Computed values

Formula & Case & Functional & Remark & Result \\
\hline
amorphous Al2O3 with 7.2 OH per nm² & band of the O-H stretch of hydrogen-bonded OH bonded to two Al (the higher in wavenumber of 2 such; one mode per cell) at the reacting site after the step O-H* + HfCl4 → O-HfCl3* + HCl, 1.1 nm² cell & r²SCAN+rVV10 & one small patch, and a learned potential made the glass; other bonds also changed, which the equation doesn't show; the product may have lower forms & mean bond distance of the stretching bonds 0.980 Å; Cartesian interatomic force constant along the bond 41.1 eV/Å²; length of the H···O hydrogen bond 1.80 Å \\
hexagonal boron nitride & C_N-Be_B, at the measured lattice, charge 0, spin 1, about C2v symmetry, nucleus: B with 3 N at 1.42 to 1.47 Å, 4.02 Å from the atom with the most spin, mean of 2 alike & HSE & the ground state is unsure; in a test radical the isotropic part was over 25% off the all-electron value & principal ¹¹B hyperfine coupling constant of smallest magnitude 2.54 MHz; middle ¹¹B hyperfine tensor eigenvalue (ordered by magnitude) 2.83 MHz; principal ¹¹B hyperfine coupling constant with the largest absolute value 5.48 MHz; core contribution to A_iso(¹¹B) -0.46 MHz \\
interstitial O near the interface of SiO₂ on Si₀.₇₅Ge₀.₂₅(001) strained to Si & 2.4 Å into the amorphous SiO2 from interface 1, bonded to 2 Si at charge 0, bonded to 2 Si at charge -2, Fermi level at the VBM of Si0.75Ge0.25, against O2 molecules & HSE & one site in one model; its depth differs with its charge; not checked against measurements & formation energy of the -2 charge state 2.17 eV \\
GaCl₃ on clean monoclinic HfO₂(1̄11) & coverage 0.76 × 10¹⁴ cm⁻², molecular state & rev-vdW-DF2//r²SCAN+rVV10 & not checked against measurements; counts from the monomer, though the vapour can be largely dimers & adsorption energy E_ads (negative = exothermic) -2.58 eV \\
α-cristobalite SiO2(101) with 4.9 single silanols per nm² & reaction O-Fe(C5H5)* + HCOOH → O-Fe(O2CH)* + CpH (co-reactant's ligand exchange; following O-H* + FeCp2 → O-Fe(C5H5)* + CpH; the grafted Fe is bonded to one O and one OH of the surface), 1.63 nm² cell & transition-state theory on rev-vdW-DF2//r²SCAN+rVV10 & r2SCAN+rVV10 missed its lab check on barriers; the products lie above the transition state & log10 r (r in s⁻¹ per free site), from the gas phase at 1 Torr and 400 °C 4.6; log10 of the rate constant in s⁻¹ from the adsorbed state at 100 °C 10.7; log10 of the rate constant in s⁻¹ from the adsorbed state at 200 °C 11.1; log10 of the rate constant in s⁻¹ from the adsorbed state at 300 °C 11.4; log10 of the rate constant in s⁻¹ from the adsorbed state at 400 °C 11.7 \\
Mo substituting for Co at the coincidence interface of Si-terminated CoSi2(111) with Ru(0001) & one solute atom per 0.86 nm², matched at 7:13 surface cells, rotated by 5.2°, Ru strained by 2% and 2% & r²SCAN & not checked against measurements; an idealized interface, with no sites tried inside the Ru; the conductor would break within itself first & free-surface segregation energy from its most stable form, off the lattice sites beside an empty Co site, in bulk CoSi2 (negative if bound) (solute on the CoSi2 fracture surface) -0.78 eV \\
zinc blende Si₀.₅Ge₀.₅ & P_Si-P_Ge, an ordered alloy, charge +1, spin 1/2, about C3v symmetry, nucleus: Si with 1 P at 2.30 Å and 3 Ge at 2.40 to 2.42 Å, 4.03 Å from the atom with the most spin, mean of 3 alike & r²SCAN on HSE06 geometries & the isotropic part lacks core polarization & Fermi-contact hyperfine coupling a for silicon-29 7.35 MHz; anisotropic HF interaction constant b for ²⁹Si (defined by A∥ = a + 2b) -0.54 MHz \\
baddeleyite (zirconium dioxide) & Sr_Zr-Nb_Zr, net charge -1 e & r²SCAN & - & Bader charge on a single O atom at 2.9 Å from the defect centre, the higher of 2 distinct values there -1.24 e; Bader charge of one O atom 3.0 Å from the defect center -1.27 e; Bader charge of one O atom 3.1 Å from the defect center -1.35 e; Bader charge of one O atom 3.5 Å from the defect center -1.35 e; Bader charge of one O atom 3.8 Å from the defect center -1.33 e; Bader charge of one O atom 3.9 Å from the defect center -1.34 e \\